Computed values

The neutral V_O defect (site 1 of 4) in BaO8P2Th (C2/c) (48-atom supercell, referenced to the pure elements) was studied in r2SCAN, where its energy of formation equals 4.92 eV.

Within vdW-DF-cx, the neutral v_S defect (next to 2 Nb and 1 V) in NbS8V2W (Pmm2) (24-atom supercell, referenced to the pure elements) (remark: doubtful: it includes the strain energy of another functional's geometry) is found to have an energy of formation of 2.87 eV.

The neutral Ge_Ni defect (4-fold site) in AuCa2Ge4Ni3 (P-4m2) (30-atom supercell, referenced to the pure elements) was studied in PBEsol, where its energy of formation equals 0.02 eV.

Within PET-OMat-S (machine-learned potential), a neutral N vacancy in CrZrCN (R3m) (28-atom cell, from the pure elements) (remark: not the ground state) is found to have an energy of formation of 2.02 eV.

The neutral B_Mn defect in B4MnTa (P6/mmm) (48-atom supercell, referenced to the pure elements) was studied in HSE06 (remark: doubtful: it includes the strain energy of another functional's geometry), where its energy of formation equals 3.83 eV.

The neutral V_Sb defect in Ba7BiO2Sb2 (I4/mmm) (24-atom supercell, referenced to the pure elements) was studied in HSE06 (remark: doubtful: it includes the strain energy of another functional's geometry), where its energy of formation equals 4.24 eV.

Within LDA, a neutral Ga-on-Sn antisite in Ti6GaSn2 (P31m) (27-atom cell, from the pure elements) (remark: doubtful: it includes the strain energy of another functional's geometry) is found to have an energy of formation of 0.29 eV.

Within optB88-vdW, the neutral V_Al defect (next to 2 N) in Al3As5Ga3N (Pm) (24-atom supercell, referenced to the pure elements) (remark: doubtful: it includes the strain energy of another functional's geometry) is found to have an energy of formation of 3.00 eV.

Within r²SCAN+SOC, the neutral Ti_Ta defect (site 2 of 4) in C8Ta5Ti3 (C222) (32-atom supercell, referenced to the pure elements) (remark: doubtful: it includes the strain energy of another functional's geometry) is found to have an energy of formation of -0.69 eV.

The neutral V_Si defect (site 11 of 15) in Si15Sn (P3m1) (supercell size: 64 atoms, chemical potential limit: Sn-rich) was studied in HSE06 (remark: doubtful: it includes the strain energy of another functional's geometry), where its energy of formation equals 3.10 eV.

Within optB86b-vdW, the neutral V_Ta defect in CMo2N2Ta (P-6m2) (24-atom supercell, referenced to the pure elements) (remark: doubtful: it includes the strain energy of another functional's geometry) is found to have an energy of formation of 2.73 eV.

The neutral Sc_Co defect in CoGaNiSc (F-43m) (32-atom supercell, referenced to the pure elements) was studied in r2SCAN, where its energy of formation equals 0.91 eV.

Within LDA, the neutral V_Te defect (site 9 of 9) in BiSb5Te9 (P3m1) (45-atom supercell, referenced to the pure elements) (remark: doubtful: it includes the strain energy of another functional's geometry) is found to have an energy of formation of 1.94 eV.

Within r2SCAN, the neutral V_Li defect in a sheet of H2LiN (48-atom supercell, referenced to the pure elements) is found to have an energy of formation of 3.36 eV.

Within HSE06, the neutral V_Ga defect (site 4 of 6) in As3Ga6InSb4 (Imm2) (28-atom supercell, referenced to the pure elements) (remark: doubtful: it includes the strain energy of another functional's geometry) is found to have an energy of formation of 3.95 eV.

The neutral N_i defect in GeTiV (I4/mmm) (30-atom supercell, referenced to the pure elements) was studied in r2SCAN, where its energy of formation equals -2.40 eV.